bare RuAl(110), surface Ru atom (bonded to 6 Al and 4 Ru, and to O and C of the adsorbate; 0.1 Å above the adsorbate-free surface's top heavy atom; one of 2 alike) beside reacted Mo(CO)6 (split into C5MoO5 (on Al and Ru) and CO (on Al and Ru)), coverage 1.00 per nm² by r²SCAN+rVV10 (remark: other products may be lower) → smallest bond length d(Ru–Al) 2.54 Å, Ru-Al bond length (max) 2.65 Å, shortest Ru–Ru bond length 2.93 Å, maximum Ru–Ru bond length 3.04 Å, interatomic distance of the Ru-O bond (substrate to adsorbate) 2.15 Å, interatomic distance of the Ru-C bond (substrate to adsorbate) 2.35 Å